Si diffusion along the coincidence interface of Mo(110) with Ta-terminated WC-type TaN(0001), 15:14 lattice match, 0.4° rotation, strains of 1.4% and -0.7% in TaN by PBEsol (remark: the same calculation in r2SCAN missed its lab check; an idealized interface; may depend on the cell's width) → Si interstitial/interstitialcy migration energy, [-111] direction 2.80 eV